Simulation summary

| Formula | Space group | Case | Method | Remark | Result |
|---|---|---|---|---|---|
| ScRbO<sub>2</sub> | P6<sub>3</sub>/mmc | ε = +2% along [1-100], all other strain components zero | CAM-B3LYP | - | minimum optical phonon frequency ω<sub>min</sub> at the Γ point (imaginary modes negative) 66.47 cm^-1 |
| Sn<sub>2</sub>CuAu<sub>2</sub>Co | Immm | - | HSE06 hybrid DFT | not the ground state | computed bandgap 0.00 eV |
| Sn3NiN | Cmcm | - | DFT (PBEsol) | - | DOS near E<sub>F</sub> (about ±0.2 eV) 0.372 states/eV per atom; polycrystalline shear modulus in the Voigt-Reuss-Hill approximation 37.85 GPa; Young's modulus E in the Hill approximation 101.1 GPa; Poisson's ratio from the Hill-averaged bulk and shear moduli 0.336; polycrystalline longitudinal sound velocity 4.286 km/s; v<sub>t</sub> (polycrystal) 2.129 km/s |
| MoZrGe<sub>2</sub>Sb<sub>2</sub> | P4mm | - | r2SCAN meta-GGA | doubtful | basal-plane ρ<sub>e</sub>-ph at room temperature 62.76 μΩ·cm; c-axis ρ<sub>e</sub>-ph at room temperature 45.88 μΩ·cm; electron-phonon coupling constant λ 0.235; conduction-electron mean free path at room temperature 8.492 nm |
| NaInS2 | R-3m | - | HSE06 hybrid DFT | - | computed E<sub>g</sub> (direct) 3.041 eV |
| Ca<sub>6</sub>GeO<sub>8</sub> | Fm-3m | - | DFT (PBEsol) | - | orientationally averaged electronic relative permittivity ε<sub>r</sub>,∞ 3.661; polarization-averaged long-wavelength refractive index 1.913; birefringence Δn (n<sub>e</sub> − n<sub>o</sub>) 0.000 |
| GeSn2 | P3m1 | +3% uniaxial strain along [0001] | revTPSS | - | DOS near E<sub>F</sub> (about ±0.4 eV) 0.156 states/eV per atom |
| HgNa<sub>2</sub>Cs<sub>2</sub>Sb<sub>2</sub> | R-3m | - | r2SCAN+D3(BJ) | doubtful | total (electronic + ionic) dielectric constant 8.4 |
| W<sub>4</sub>SiGe<sub>7</sub> | Imm2 | - | PET-OMAD-S (machine-learned potential) | - | polycrystalline shear modulus in the Voigt-Reuss-Hill approximation 142.1 GPa; Young's modulus E in the Hill approximation 341.2 GPa; frequency of the highest optical mode at Γ in the computed cell 341.4 cm^-1; WSi<sub>2</sub>–WGe<sub>2</sub> mixing energy (I4/mmm endmembers as reference) 7.986 meV atom⁻¹; Poisson's ratio from the Hill-averaged bulk and shear moduli 0.201; polycrystalline longitudinal sound velocity 5.633 km/s |
| InCo | Pm-3m | - | WC | - | DOS near E<sub>F</sub> (about ±0.2 eV) 0.694 states/eV per atom; mean Fermi speed 3.799 10⁵ m/s; spin polarisation of the electronic states near the Fermi level 27.50 %; largest on-site spin moment 0.438 μ_B |
| Sn<sub>5</sub>Se<sub>4</sub>Te | I4/mmm | - | DFT (PBEsol) | - | formation enthalpy -0.40 eV atom⁻¹ |
| IrNi<sub>2</sub>Co<sub>9</sub> | P-62m | - | MACE-MPA-0 (machine-learned potential) | - | polycrystalline shear modulus in the Voigt-Reuss-Hill approximation 97.08 GPa; Young's modulus E in the Hill approximation 253.2 GPa; frequency of the highest optical mode at Γ in the computed cell 253.7 cm^-1; Co<sub>3</sub>Ni–Co<sub>3</sub>Ir mixing energy (P-6m2 endmembers as reference) -16.56 meV atom⁻¹; Poisson's ratio from the Hill-averaged bulk and shear moduli 0.304; polycrystalline longitudinal sound velocity 5.778 km/s |
| Al<sub>3</sub>AgAs<sub>2</sub>Se<sub>2</sub> | P-4m2 | - | HSE06 hybrid DFT | - | computed E<sub>g</sub> (direct) 2.059 eV; hole eff. mass (directional harmonic avg.) 0.389 m₀ |
| CaSrNBr | P-3m1 | - | rev-vdW-DF2 | - | computed E<sub>g</sub> (direct) 2.045 eV |
| VLiF<sub>6</sub> | C2/m | uniaxial [001] strain of +1.2% | r2SCAN meta-GGA | - | a-axis length 9.015 Å; lattice parameter b 5.332 Å; unit-cell parameter c 5.222 Å; ρ 2.790 g/cm³; mean nearest-neighbour distance 1.808 Å; shortest V–X distance (X in the first shell) 1.779 Å |
| Al2TeSe4 | I4/m | - | SOGGA | doubtful: the k-points may have missed a band edge, or a crossing of bands | computed bandgap 1.43 eV |